Pt9CuZn2 in P4/mmm, No. 123, substitutional Mg impurity at the Zn site, 1 in 8; HISS; electronic DOS in a window of about ±0.4 eV centered on the Fermi energy 0.575 states/eV per atom
Y3IrAl3SnGe in P3; DFT-LDA; electronic DOS in a window of about ±0.4 eV centered on the Fermi energy 0.299 states/eV per atom
Hf3Fe2In3 in P31m, Ga substituting for In, 1 in 9; TASK; electronic DOS in a window of about ±0.4 eV centered on the Fermi energy 0.663 states/eV per atom
SrRh6Sb3As in P-6m2, No. 187, substitutional Pt impurity at the Rh site (11-fold site), 1 in 18; rMGGAC; electronic DOS in a window of about ±0.4 eV centered on the Fermi energy 0.457 states/eV per atom
BaPd2P4 in I4/mmm, O substituting for P, 1 in 16; r2SCAN+D3(BJ); electronic DOS in a window of about ±0.4 eV centered on the Fermi energy 0.235 states/eV per atom
Zr4MoIr3 in I4/mmm, neutral Zr vacancy, 32-atom cell; r2SCAN+D3(BJ)-ATM; electronic DOS in a window of about ±0.4 eV centered on the Fermi energy 0.426 states/eV per atom
La2PtPd5 in Pbam, No. 55; rev-vdW-DF2; electronic DOS in a window of about ±0.4 eV centered on the Fermi energy 0.389 states/eV per atom
RuPt2Ni2Al5 in P4mm, neutral Pt vacancy (next to 8 Al, 1 Ni, 4 Pt and 1 Ru), 40-atom cell; DFT (PBEsol); electronic DOS in a window of about ±0.4 eV centered on the Fermi energy 0.420 states/eV per atom
ordered Ga0.5Al0.5Bi in R3m, No. 160, substitutional Sb impurity at the Bi site (next to 3 Al and 1 Ga), 1 in 14; DFT-LDA (remark: doubtful: the k-mesh, or the interpolation on it, may be too coarse); electronic DOS in a window of about ±0.4 eV centered on the Fermi energy 0.116 states/eV per atom
Nb5V3C3N5 in P3m1, No. 156, substitutional O impurity at the C site (next to 6 V), 11.1% O; SG4; electronic DOS in a window of about ±0.4 eV centered on the Fermi energy 0.456 states/eV per atom
Ti4Ru3 in R-3; DFT (PBEsol) (remark: doubtful: the average over energy may be far from the value at the Fermi level itself, and can even change the other way); electronic DOS in a window of about ±0.4 eV centered on the Fermi energy 0.684 states/eV per atom
Ta4CoSi in I422, No. 97; WC; electronic DOS in a window of about ±0.4 eV centered on the Fermi energy 0.839 states/eV per atom
Co3NiSiGe in Pmn2_1, No. 31, neutral Ni-on-Co antisite (next to 5 Co, 3 Ge, 3 Ni and 2 Si), 24-atom cell; mTASK; electronic DOS in a window of about ±0.4 eV centered on the Fermi energy 0.524 states/eV per atom; spin polarisation in the vicinity of the Fermi level -34.32 %; net spin magnetic moment per cell 11.39 μB; highest spin magnetic moment among all atomic sites 1.338 μB
Mg9Si5 in P63/m, Ni substituting for Si (site 2 of 3), 1 in 10; DFT-LDA; electronic DOS in a window of about ±0.4 eV centered on the Fermi energy 0.252 states/eV per atom
V3Cr5 in Im-3m, No. 229, neutral Cr vacancy (next to 2 Cr and 6 V), 32-atom cell; DFT (PBEsol); electronic DOS in a window of about ±0.4 eV centered on the Fermi energy 0.879 states/eV per atom
U2IrC2 in I4/mmm, No. 139, neutral Ir-on-U antisite, 25-atom cell; r2SCAN meta-GGA; electronic DOS in a window of about ±0.4 eV centered on the Fermi energy 0.922 states/eV per atom; spin polarisation in the vicinity of the Fermi level 60.51 %; net spin magnetic moment per cell 10.78 μB; highest spin magnetic moment among all atomic sites 1.162 μB
Ta2Ir2Au in P4/mbm, No. 127, neutral Au vacancy, 30-atom cell; r2SCAN meta-GGA; electronic DOS in a window of about ±0.4 eV centered on the Fermi energy 0.561 states/eV per atom
La2Co3PtAs4 in P-4m2, neutral Co-on-As antisite (site 2 of 3), 30-atom cell; r2SCAN meta-GGA; electronic DOS in a window of about ±0.4 eV centered on the Fermi energy 0.514 states/eV per atom; spin polarisation in the vicinity of the Fermi level -14.33 %; net spin magnetic moment per cell 7.265 μB; highest spin magnetic moment among all atomic sites 1.918 μB
Y3Co2Al9 in Immm, No. 71; r2SCAN+rVV10+SOC; electronic DOS in a window of about ±0.4 eV centered on the Fermi energy 0.386 states/eV per atom
VCu5Al2 in Pmmm, No. 47, neutral vanadium vacancy, 32-atom cell; r2SCAN+rVV10; electronic DOS in a window of about ±0.4 eV centered on the Fermi energy 0.341 states/eV per atom; spin polarisation in the vicinity of the Fermi level 5.76 %; net spin magnetic moment per cell 2.663 μB; highest spin magnetic moment among all atomic sites 2.115 μB
TaSn4Se10 in P-3m1, neutral Se vacancy (site 5 of 5), 45-atom cell; optB88-vdW (remark: doubtful: the cells may differ in a second way, such as a distortion that only some of them made, so their differences needn't come from the stated change); electronic DOS in a window of about ±0.4 eV centered on the Fermi energy 0.185 states/eV per atom
PtAg3Cu4 in Pmm2, Pd substituting for Cu (site 1 of 4), 6.25% Pd; optB88-vdW; electronic DOS in a window of about ±0.4 eV centered on the Fermi energy 0.287 states/eV per atom
Ti5Ge3 in P6_3/mcm, No. 193, substitutional Rh impurity at the Ti site (15-fold site), 1 in 20; OFR2; electronic DOS in a window of about ±0.4 eV centered on the Fermi energy 0.765 states/eV per atom
Ca4MgAg in P4/mmm, No. 123, neutral Ag interstitial, 24-atom cell; r2SCAN+SOC; electronic DOS in a window of about ±0.4 eV centered on the Fermi energy 0.800 states/eV per atom